Computed values

formula & space group & method & largest lasting moment of a d shell in the paramagnet [μB] & largest instantaneous moment of a d shell [μB] & mass enhancement of the quasiparticles \\
\hline
Al-Co-Ni compound Al$_{2}$Co$_{5}$Ni & #139 & PBEsol+DMFT & 0.619 & 1.518 & 1.986 \\